Computed values

Formula, Case, Functional, Remark, Result
amorphous HfO2 with 6.7 F per nm², "surface Hf atom (bonded to 5 O and F, and to F of the adsorbate; 3.2 Å below the adsorbate-free surface's top heavy atom) beside reacted ClF3 (split into ClF2 (on Hf) and F (on Hf)), coverage 0.84 per nm²", r2SCAN on r2SCAN+rVV10 geometries, "one small patch, and a learned potential made the glass; the surface is metastable, as it has a lower form; other products may be lower", "ground-state q_Bader(Hf) 2.71 e; QTAIM charge of Hf in the presence of the core hole, including the hole's charge 2.87 e"
clean m-ZrO₂(-111), "Hf atom (in C4H12HfN2; bonded to 2 N, and to 3 O of the surface) of the adsorbed product of the step Hf(NMe2)3* → Hf(NMe2)2* + NMe2* (earlier: Hf(NMe2)4 dissociates at its bond to NMe2), coverage 0.75 per nm²", r2SCAN on r2SCAN+rVV10 geometries, the product may have lower forms, "ground-state q_Bader(Hf) 2.44 e; QTAIM charge of Hf in the presence of the core hole, including the hole's charge 2.48 e; core-hole-induced increase in the adsorbate's Bader electron count (overestimates CT) 0.49"